With PBEsol, we obtain for Si: the Si(001) surface with 1 Cl, 1 F and 2 H added, structure d94a53 an energy change from the start of -2.53 eV.